With HSE06, we obtain for TiNbSe4 (C2/m) (remark: doubtful: it includes the strain energy of another functional's geometry) a ΔHf of -0.83 eV atom⁻¹.
With HSE06, we obtain for La2Mg3O6 (R3m, no. 160) an effective mass of electrons of 0.57 m₀.
With r²SCAN, we obtain for AuZn5 (P-62m) an average volume per atom of 14.5 A^3/atom.
With r²SCAN, we obtain for Hf3N4Zr2 (C2/m, no. 12) a N(E) within ~0.2 eV of EF of 0.342 states/eV per atom.